Simulation summary

Crystal  Symmetry  System  Functional  Remark  Result
SnSi5C4Ge2  P3m1  Ga substituting for Si (site 4 of 5), 1 in 15  GFN1-xTB (tight binding)  -  density of states within about 0.4 eV of the Fermi level 0.111 states/eV per atom
VWS₃Se  P3m1  neutral sulfur vacancy (site 3 of 3), 24-atom supercell  r²SCAN  -  density of states within about 0.4 eV of the Fermi level 0.253 states/eV per atom
Hf₂GeSi₃  C2  (100)-oriented surface, 6.6-Å-thick slab  r²SCAN  -  work function 4.10 eV
Mo₃WS₈  P6̄m2  neutral lithium interstitial defect, 48-atom simulation cell, with respect to the elemental phases  LDA  doubtful: it includes the strain energy of another functional's geometry  defect formation energy -0.54 eV
AlCuNi  I4mm  (110)-oriented surface, 8.2-Å-thick slab  LDA  doubtful: it includes the strain energy of another functional's geometry  surface energy 1.99 J/m2
HfTi2NbN4  P-1  neutral N vacancy (next to 2 Hf, 1 Nb and 3 Ti), 32-atom cell, from the pure elements  PET-OMAD-S (machine-learned potential)  -  defect formation energy 2.76 eV
PdFeMnSi  F4̄3m  (110)-oriented surface, 8.2-Å-thick slab  r²SCAN  doubtful: it includes the strain energy of another functional's geometry  surface energy 1.73 J/m2
PtCoGeSi  Pm  -  PBE  -  energy of formation -0.45 eV/atom